Calculated properties

SrYAgSe2S in Cmcm; r²SCAN; n-type DOS effective mass: 0.70 m_e; effective conduction band density of states (300 K): 1.5e+19 cm^-3; gap to the next-higher conduction band: 0.26 eV; mh*: 0.82 m_e; effective hole mass for density of states calculations: 0.93 m_e; NV (300 K): 2.3e+19 cm^-3
Rh2GeSb in No. 26; r²SCAN; L* (CIELAB colour): 78; redness (a*): -1; CIELAB b*: 4; chroma (C*ab): 4
Ti2Mn2CoIrGe2 in No. 115; r²SCAN; absorptance averaged over the solar spectrum in the opaque limit: 46 %; fraction of daylight transmitted by a 10-nm-thick film: 12 %; spectral width of the hyperbolic regime: 0.00 eV; mean interband ε″ (800–2500 nm): 8.3
K3LiU3S8 in No. 166; r2SCAN+rVV10; Vzz(K): -1.67 ×10²¹ V/m²; K quadrupolar asymmetry parameter ηQ: 0.57; absolute value of the nuclear quadrupole coupling constant of potassium: 2.43 MHz; K NQR frequency ν_NQR (highest line): 1.28 MHz; Vzz(Li): 0.037 ×10²¹ V/m²; Li quadrupolar asymmetry parameter ηQ: 0.00